Simulation summary

| formula | system | functional | IAO charge on the 2-hydroxypropane-1,2,3-tricarboxylate ligand [e] | average intrinsic atomic orbital (IAO) charge per coordinated water molecule [e] | maximum hydrogen IAO charge [e] |
|---|---|---|---|---|---|
| [Ba(C₆H₅O₇)(H₂O)₅]⁻ in aqueous solution | distorted dodecahedral, singlet, ligand bound by 1 alcohol OH and 2 carboxyl O, protonated at coordinated alcohol O; ligand, in any protonation state: citrate | ωB97M-V/SMD//B3LYP-D4 with no outer waters | -2.85 | 0.01 | 0.424 |